Computed values

Q: What does r²SCAN give for Ga4In3P5As2 (R3m)?
A: The calculated band gap Eg is 0.6 eV.

Q: What does HSE06 give for Mg₃S₂Te (P3̄m1) ([112̄0] axis strained uniaxially by -2%)?
A: The cell volume per atom is 20 A^3/atom.

Q: What does r²SCAN give for In₂Pt₅Sc (I4/mmm)?
A: The cell volume per atom is 17 A^3/atom.

Q: What does optB88-vdW give for 2H-NbSe₂ (uniaxially strained by +4.5% along [11̄00], zero transverse strain)?
A: The density of states N(E) averaged over approximately EF ± 0.2 eV is 1.043 states/eV per atom, the strain energy Es is 18.55 meV atom⁻¹ and the axial stress under uniaxial loading (tensile positive) is 5.559 GPa.

Q: What does PBEsol give for Pd3Ni13 (P-6m2) (at 2.5 GPa)?
A: The a is 5.016 Å, the lattice parameter c is 8.175 Å, the density is 10.09 g cm⁻³, the average nearest-neighbour interatomic distance is 2.456 Å, the minimum first-shell distance around Pd is 2.508 Å and the longest Pd–X distance (X = first-shell neighbor) is 2.555 Å.

Q: What does PET-OMAD-S (machine-learned potential) give for TlCs₂Cl₃ (Immm)?
A: The K0 is 17 GPa.

Q: What does vdW-DF-cx give for CuSr (Pm3̄m)?
A: The density of states N(E) averaged over approximately EF ± 0.2 eV is 0.755 states/eV per atom, the mean carrier speed at the Fermi energy is 6.089 10⁵ m/s, the arithmetic mean of the Voigt and Reuss shear moduli is 17.75 GPa, the VRH Young's modulus is 46.28 GPa, the energy per atom referenced to the P63/mmc structure is 155.4 meV atom⁻¹ and the νH is 0.304.

Task: estimate the HSE06 result for Cd4Pd2GaAl (P-6m2) (-2.4% biaxial strain in the (0001) plane).
Answer: density of states N(E) averaged over approximately EF ± 0.2 eV 0.168 states/eV per atom